compound  space group  case  functional  result
Sn4InAg3Ba2  No. 5  -  r2SCAN  formation energy -0.45 eV per atom
ZnFeSn2O6  P1  -  r2SCAN+U  bulk modulus 161 GPa
CuHg2AlS4  I-42m  -  r2SCAN  bulk modulus 70 GPa
Ir3Te8  R-3  -  r2SCAN+rVV10  bulk modulus 80 GPa
Sr4PtO6  R-3c  -  r2SCAN  density 6.52 g/cm³; energy above competing phases -83 meV/atom; cohesive energy 5.19 eV/atom
PdNaPS4  No. 140  -  r2SCAN+rVV10  formation energy -0.66 eV per atom
Tl4CsSb2  No. 65  -  r2SCAN+rVV10  net magnetic moment 0.00 μB per atom
Mn4RhS8  C2/m  -  r2SCAN  volume 17.5 Å³ per atom
Ni4TiP2  No. 136  -  r2SCAN  largest atomic moment 0.29 μB; magnetisation 0.10 T; size of the spin polarisation at Fermi level 0.00 %; lead of parallel spins over the best other order 6 meV per magnetic atom
η-carbide-type Fe3W3N  -  (111) face  r2SCAN  surface energy 2.54 J/m²
Nb5Si3 (pentaniobium trisilicide)  No. 193  -  r2SCAN  ratio of the second-greatest to the greatest of the three principal plasma energies 0.72; share of sunlight that a flat surface absorbs 42 %; transmittance of daylight through a film 10 nm thick 18.8 %; plasmonic quality −ε1/ε2 at 555 nm 0.00; reflectance at 555 nm 56 %; contrast of the reflectance between polarisations at 555 nm 3 points
Zn2SiTe4  No. 121  -  HSEsol  calculated least direct gap 2.37 eV; calculated band gap with spin-orbit coupling 1.75 eV; density 5.36 g/cm³; energy above competing phases 16 meV/atom